{"compound": "Al2Ga2N3P", "space_group": "P3m1", "system": "neutral nitrogen on the phosphorus site, 32-atom host supercell", "method": "PBEsol", "mean radial displacement of the defect's first coordination shell (positive outward) [Å]": -0.213, "greatest distance moved by any host atom [Å]": 0.218}
{"compound": "ZrLi2TeO6", "space_group": "R3", "system": "lithium-site mercury (site 1 of 2), site fraction 1/8", "method": "r2SCAN", "unit-cell edge length a [Å]": 5.251, "unit-cell parameter c [Å]": 14.01, "average of the 3 shortest interatomic distances from the doping site [Å]": 2.177, "atomic volume change ΔΩ/Ω_0 [%]": 4.428}